Calculated properties

ordered In₀.₇₅Al₀.₁₂₅Ga₀.₁₂₅Te [Amm2] by PBE (remark: doubtful: the gap is so narrow that the bands may be crossed or inverted) -> theoretical bandgap 0.1 eV
Mn2FeCo [P4mm], -1.5% biaxial strain in the (110) plane by PBEsol -> magnetic moment 1.7 Bohr magnetons per atom
Li2TiO3 [C2/m], C2/m order with 39% unlike pairs by RPBE (remark: doubtful: it includes the strain energy of another functional's geometry) -> ΔE relative to the C2/c configuration 207.7 meV per atom
magnesium oxide MgO, -2.4% axial strain in the [111] direction by LDA -> low-frequency dielectric constant 9; vs lab value: unstrained MgO (Fm-3m): static permittivity 9.65
WSeTe, sheet by PBE -> EA 3.6 eV
BaPbN₂C₂S₂Cl₂ [Pm], -1.6% axial strain in the [010] direction by PBEsol (remark: doubtful) -> harmonic mean of the directional hole effective masses 0.972 mₑ
MoReS2Se2 [Cm], -2.4% uniaxial strain along [010] by PBE+D3(BJ) (remark: doubtful: the cells may differ in a second way, such as a distortion that only some of them made, so their differences needn't come from the stated change) -> average strain perpendicular to the loading direction 0.418 %
strontium magnesium rhenium oxide Sr₂MgReO₆ [Fm3̄m] by BLYP (remark: doubtful: the smearing may have much effect on the result) -> magnetic moment 0.1 Bohr magnetons per atom
BeLa₂Sb₂Te [P6̄m2], at a pressure of 3 GPa by r²SCAN -> harmonic mean of the directional hole effective masses 0.440 mₑ
Ga₃NPAs [Cm], (001)-plane biaxial strain: +2% by PBE -> density of states N(E) averaged over approximately E_F ± 0.2 eV 0.010 states/eV per atom
Cu2ZnSiO4 [P-3m1] by PBE -> lattice constant a 2.951 Å, unit-cell parameter c 11.81 Å, density ρ 5.306 g cm⁻³, nearest-neighbor distance averaged over all atoms 1.873 Å
ZnSiO₃ [Ibam], ε_biax = +2% in the (100) plane, all other strains zero by MACE-MPA-0 (machine-learned potential) -> E(ε) − E(0) 11.10 meV per atom, mean biaxial stress (tension positive) 5.947 GPa
sodium lanthanum titanium oxide NaLaTi₂O₆ [P4/mmm], under +5.4% shear between [100] and [001] by PBEsol -> theoretical bandgap 1.9 eV
tin zinc oxide SnZn₂O₃ [P6₃mc] by HSE06@PBE -> theoretical bandgap 1.0 eV
ordered In₀.₅Ga₀.₂₅Al₀.₂₅N [P3m1] by GW (G0W0 from PBE) -> theoretical E_g^dir 0.881 eV
La-123 (Ba₂LaCu₃O₇), (001)-plane biaxial strain: -2% by r²SCAN -> longest La–X distance (X = first-shell neighbor) 2.496 Å, out-of-plane strain normal to (001) 1.697 %